When an In atom (bonded to 6 O; 3.82 Å from the defect) at an O vacancy holding two H (charge 0; as two H on metals; the missing O was bonded to 2 In, 1 Ga and 1 Zn; nearest metals In at 2.1 Å, In at 2.1 Å, Ga at 2.3 Å, Zn at 2.8 Å and Ga at 3.3 Å) in In-Ga-Zn oxide (amorphous, 3:1:2 metal atomic ratio) is calculated with DFT (r2SCAN) (remark: such values missed their lab check, which had only other elements; a learned potential made the glass; includes a lasting rearrangement of the glass), the ¹¹⁵In NQCC (C_Q) is -281 MHz and the asymmetry parameter η of the electric field gradient tensor is 0.77.
We ran HSE06 on r2SCAN geometries on an In atom (bonded to 5 O; 2.84 Å from the defect) at an O vacancy (charge +2; the missing O was bonded to 3 Ga; nearest metals Ga at 1.8 Å, Ga at 2.1 Å, Ga at 2.3 Å, In at 2.8 Å and Ga at 3.3 Å) in In-Ga-Zn oxide (amorphous, 1:4:1 metal atomic ratio) (remark: such values missed their lab check, which had only other elements; a learned potential made the glass; includes a lasting rearrangement of the glass) and found that its ¹¹⁵In NQCC (C_Q) is -99 MHz.
We ran LAK on r2SCAN geometries on an In atom (bonded to 5 O at 2.02 to 2.23 Å) in amorphous In2O3 (defect-free, quenched sample 4) (remark: such values missed their lab check, which had only other elements; a learned potential made the glass) and found that its ¹¹⁵In NQCC (C_Q) is -236 MHz.
We ran DFT (r2SCAN) on an In atom (neighbours O at 2.00, 2.11, 2.20 and 2.23 Å; H at 1.84 Å; nearest metal Zn at 3.17 Å; 1.84 Å from the defect) at an O vacancy holding two H (charge +2; as one H on metal and a hydroxyl; the missing O was bonded to 4 In; nearest metals In at 1.9 Å, In at 2.2 Å, In at 2.3 Å, In at 2.3 Å and Zn at 3.5 Å) in amorphous In-Zn mixed oxide with a molar In-to-Zn ratio of 1:1 (remark: such values missed their lab check, which had only other elements; a learned potential made the glass) and found that its ¹¹⁵In NQCC (C_Q) is -193 MHz and its asymmetry parameter η of the electric field gradient tensor is 0.33.
When an In atom (with a share of the trapped electrons; neighbours O at 2.10, 2.17, 2.38 and 2.42 Å; nearest metal In at 2.81 Å; 3.99 Å from the defect) at interstitial H (charge -1; as a hydroxyl; nearest metals Zn at 2.3 Å, Zn at 2.4 Å, Ga at 2.5 Å, In at 2.7 Å and In at 3.0 Å) in amorphous In-Ga-Zn oxide (In:Ga:Zn = 1:2:1) is calculated with LAK on r2SCAN geometries (remark: such values missed their lab check, which had only other elements; a learned potential made the glass; metals trap two of the electrons, and in HSE06 such forms are almost never as stable as charge +1), the ¹¹⁵In NQCC (C_Q) is 322 MHz and the asymmetry parameter η of the electric field gradient tensor is 0.52.
When an In atom (bonded to 5 O; to 6 O without the defect; 3.62 Å from the defect) at interstitial H (charge -1; as a hydroxyl; nearest metals Zn at 2.3 Å, In at 2.4 Å, Zn at 2.4 Å, Zn at 2.5 Å and Zn at 2.8 Å) in glassy InGaZnO4 is calculated with LAK on r2SCAN geometries (remark: such values missed their lab check, which had only other elements; a learned potential made the glass; it may ionize in a larger cell; metals trap two of the electrons, and in HSE06 such forms are almost never as stable as charge +1; includes a lasting rearrangement of the glass), the ¹¹⁵In NQCC (C_Q) is -188 MHz.
We ran DFT (r2SCAN) on an In atom (bonded to 5 O at 2.02 to 2.42 Å) in amorphous In-Ga oxide (In:Ga = 1:1) (defect-free, quenched sample 1) (remark: such values missed their lab check, which had only other elements; a learned potential made the glass) and found that its ¹¹⁵In NQCC (C_Q) is 308 MHz and its asymmetry parameter η of the electric field gradient tensor is 0.78.
When an In atom (bonded to 6 O; 3.91 Å from the defect) at an O vacancy (charge 0; the missing O was bonded to 1 In, 1 Ga and 1 Zn; nearest metals Ga at 1.4 Å, In at 1.8 Å, Zn at 2.0 Å, In at 3.6 Å and In at 3.8 Å) in In-Ga-Zn oxide (amorphous, 2:1:1 metal atomic ratio) is calculated with LAK on r2SCAN geometries (remark: such values missed their lab check, which had only other elements; a learned potential made the glass), the ¹¹⁵In NQCC (C_Q) is -107 MHz.
When an In atom (bonded to 5 O at 2.08 to 2.19 Å) in In-Ga-Zn oxide (amorphous, 4:2:3 metal atomic ratio) (defect-free, quenched sample 1) is calculated with DFT (r2SCAN) (remark: such values missed their lab check, which had only other elements; a learned potential made the glass), the ¹¹⁵In NQCC (C_Q) is 270 MHz and the asymmetry parameter η of the electric field gradient tensor is 0.56.
We ran DFT (r2SCAN) on an In atom (bonded to 5 O at 2.09 to 2.19 Å) in amorphous In-Zn mixed oxide with a molar In-to-Zn ratio of 5:1 (defect-free, quenched sample 2) (remark: such values missed their lab check, which had only other elements; a learned potential made the glass) and found that its ¹¹⁵In NQCC (C_Q) is 239 MHz and its asymmetry parameter η of the electric field gradient tensor is 0.68.
When an In atom (bonded to 4 O and 1 H; to 5 O without the defect; 1.93 Å from the defect) at an O vacancy holding one H (charge -1; as H on metal; the missing O was bonded to 2 In and 1 Ga; nearest metals In at 2.0 Å, In at 2.0 Å, In at 3.4 Å, In at 3.4 Å and In at 3.5 Å) in amorphous In-Ga mixed oxide with a molar In-to-Ga ratio of 3:1 is calculated with DFT (r2SCAN) (remark: such values missed their lab check, which had only other elements; a learned potential made the glass; metals trap two of the electrons, and in HSE06 such forms are almost never as stable as charge +1), the ¹¹⁵In NQCC (C_Q) is -110 MHz and the asymmetry parameter η of the electric field gradient tensor is 0.22.
When an In atom (bonded to 5 O; 3.78 Å from the defect) at interstitial H (charge -1; as a hydroxyl; nearest metals In at 2.6 Å, In at 2.8 Å, In at 2.9 Å, Ga at 3.0 Å and In at 3.1 Å) in In-Ga-Zn oxide (amorphous, 2:2:1 metal atomic ratio) is calculated with DFT (r2SCAN) (remark: such values missed their lab check, which had only other elements; a learned potential made the glass; the structure isn't a minimum in HSE06; metals trap two of the electrons, and in HSE06 such forms are almost never as stable as charge +1; includes a lasting rearrangement of the glass), the ¹¹⁵In NQCC (C_Q) is 151 MHz and the asymmetry parameter η of the electric field gradient tensor is 0.64.